r²SCAN gives CoMn$_3$Ge$_2$ (space group P-6m2) a largest atomic moment of 3.67 μB, a magnetisation of 0.00 T, a size of the spin polarisation at Fermi level of 0.00 % and a lead of parallel spins over the best other order of -46 meV per magnetic atom.
r²SCAN predicts that MnPt2B (space group Cmcm) has a largest atomic moment of 4.16 μB, a magnetisation of 0.00 T, a size of the spin polarisation at Fermi level of 0.00 % and a lead of parallel spins over the best other order of -43 meV per magnetic atom.
r²SCAN gives Al$_2$Mn$_3$MoGe$_2$ (space group P-4m2) a largest atomic moment of 3.53 μB, a magnetisation of 0.23 T, a size of the spin polarisation at Fermi level of 17 % and a lead of parallel spins over the best other order of -19 meV per magnetic atom.
r²SCAN predicts that Cr$_3$PtCuTe$_4$ (space group P3m1) (remark: the magnetic order is undecided) has a largest atomic moment of 3.27 μB, a magnetisation of 0.21 T, a size of the spin polarisation at Fermi level of 45 % and a lead of parallel spins over the best other order of -379.7 meV per magnetic atom.
r2SCAN+U gives MoFe$_2$O$_6$ (space group P2$_1$/c) a largest atomic moment of 3.86 μB, a magnetisation of 0.00 T and a lead of parallel spins over the best other order of -190 meV per magnetic atom.
r2SCAN+U gives Fe$_2$Ca$_{11}$O$_{14}$ (space group P-3m1) a largest atomic moment of 3.70 μB, a magnetisation of 0.00 T and a lead of parallel spins over the best other order of -122 meV per magnetic atom.
r2SCAN+U gives MnO (space group P63/mmc) a largest atomic moment of 4.25 μB, a magnetisation of 0.00 T and a lead of parallel spins over the best other order of -82 meV per magnetic atom. Experiment gives MnO (Fm-3m) an ordered moment of 4.58 μB (for Mn).
r2SCAN+rVV10 gives Al$_2$CoSe$_4$ (space group Pna2$_1$) a largest atomic moment of 2.38 μB, a magnetisation of 0.00 T and a lead of parallel spins over the best other order of -6 meV per magnetic atom.
r2SCAN+rVV10 predicts that VScAsSe$_2$ (space group C2/m) has a largest atomic moment of 1.95 μB, a magnetisation of 0.00 T, a size of the spin polarisation at Fermi level of 0.00 % and a lead of parallel spins over the best other order of -20 meV per magnetic atom.
r²SCAN gives Fe$_{10}$Zn$_6$S$_{21}$ (space group Cm) a largest atomic moment of 3.60 μB, a magnetisation of 0.00 T, a size of the spin polarisation at Fermi level of 0.00 % and a lead of parallel spins over the best other order of -388 meV per magnetic atom.
r²SCAN gives SrTiCu (space group P4/nmm) (remark: the magnetic order is undecided) a largest atomic moment of 0.08 μB, a magnetisation of 0.03 T and a size of the spin polarisation at Fermi level of 0.00 %.
r2SCAN+U predicts that YCrNbO6 (space group Pc) (remark: the magnetic order is undecided) has a largest atomic moment of 2.03 μB and a magnetisation of 0.23 T.
r2SCAN+rVV10 gives Ti$_3$S$_4$F (space group P1) (remark: the magnetic order is undecided) a largest atomic moment of 0.51 μB, a magnetisation of 0.04 T, a size of the spin polarisation at Fermi level of 11 % and a lead of parallel spins over the best other order of 3 meV per magnetic atom.
r²SCAN predicts that RuTi$_2$O (space group P2$_1$/m) has a largest atomic moment of 0.20 μB, a magnetisation of 0.00 T and a size of the spin polarisation at Fermi level of 0.00 %.
r2SCAN+rVV10 predicts that IrRuTeO$_6$ (space group P2$_1$/c) has a largest atomic moment of 0.63 μB, a magnetisation of 0.00 T, a size of the spin polarisation at Fermi level of 0.00 % and a lead of parallel spins over the best other order of -73 meV per magnetic atom.
HSE06 gives NiNaPO$_4$ (space group Fdd2) a largest atomic moment of 1.74 μB, a magnetisation of 0.00 T and a lead of parallel spins over the best other order of -6 meV per magnetic atom.
r²SCAN predicts that RuIn$_2$SrO$_6$ (space group P6$_3$) (remark: the magnetic order is undecided) has a largest atomic moment of 1.17 μB, a magnetisation of 0.18 T and a lead of parallel spins over the best other order of 0.0 meV per magnetic atom.
r2SCANh gives FeNiHTeO$_6$ (space group P2$_1$) a largest atomic moment of 3.97 μB, a magnetisation of 0.00 T and a lead of parallel spins over the best other order of -48 meV per magnetic atom.
r²SCAN gives CuMn$_3$ (space group P4/nmm) a largest atomic moment of 3.76 μB, a magnetisation of 0.00 T, a size of the spin polarisation at Fermi level of 0.00 % and a lead of parallel spins over the best other order of -293 meV per magnetic atom.
r²SCAN predicts that InMoO3 (space group R3c) has a largest atomic moment of 1.64 μB, a magnetisation of 0.00 T and a lead of parallel spins over the best other order of -29 meV per magnetic atom.
r²SCAN predicts that BaVC (space group P4/nmm) (remark: the magnetic order is undecided) has a largest atomic moment of 0.21 μB, a magnetisation of 0.00 T, a size of the spin polarisation at Fermi level of 0.00 % and a lead of parallel spins over the best other order of 0.0 meV per magnetic atom.
r2SCAN+rVV10 gives Nb2SeS2 (space group P1) a largest atomic moment of 1.12 μB, a magnetisation of 0.12 T and a lead of parallel spins over the best other order of 3 meV per magnetic atom.
r²SCAN predicts that ZrFeSb (space group F-43m) has a largest atomic moment of 1.66 μB, a magnetisation of 0.20 T, a size of the spin polarisation at Fermi level of 99 % and a lead of parallel spins over the best other order of 12 meV per magnetic atom.
r²SCAN predicts that IrRuO$_3$ (space group Pm) has a largest atomic moment of 0.46 μB, a magnetisation of 0.01 T and a size of the spin polarisation at Fermi level of 0.00 %.